Computed values

BaYPd2Ga2 [P-3m1], (11-20) facet, 4.5 Å slab by PET-MAD-S 1.6 (machine-learned potential) → E_surf 1.02 J m⁻²